Task: estimate the rev-vdW-DF2 result for splitting of chemisorbed MoOBr₃ into adsorbed MoOBr₂ and a bromine adatom on Si-terminated MoSi₂(112) with the tetragonal structure.
Answer: Mo-Br distance in the transition state (breaking bond) 2.89 Å, magnitude of the transition state's imaginary frequency (rigid slab) 32 cm-1, net Bader charge on the adsorbate in the transition state -2.04 e and zero-point correction to the forward barrier 0.01 eV

Task: estimate the rev-vdW-DF2 result for MoOBr₃* → MoOBr₂* + Br* on Mo(110) (remark: further bonds break past the saddle).
Answer: Mo-Br distance in the transition state (breaking bond) 2.87 Å, magnitude of the transition state's imaginary frequency (rigid slab) 22 cm-1, net Bader charge on the adsorbate in the transition state -1.94 e and zero-point correction to the forward barrier -0.01 eV

Task: estimate the rev-vdW-DF2 result for MoOBr₂(ad) → MoOBr(ad) + Br(ad) on β-Mo₂N(001) (Mo/N-terminated).
Answer: Mo-Br distance in the transition state (breaking bond) 3.22 Å, magnitude of the transition state's imaginary frequency (rigid slab) 70 cm-1, net Bader charge on the adsorbate in the transition state -1.02 e and zero-point correction to the forward barrier -0.01 eV

Q: What does rev-vdW-DF2 give for *MoO₂Br → *MoO₂ + *Br on Mo₃Si(110) (Si-terminated)?
A: The Mo-Br distance in the transition state (breaking bond) is 3.27 Å, the magnitude of the transition state's imaginary frequency (rigid slab) is 71 cm-1, the net Bader charge on the adsorbate in the transition state is -1.19 e and the zero-point correction to the forward barrier is -0.02 eV.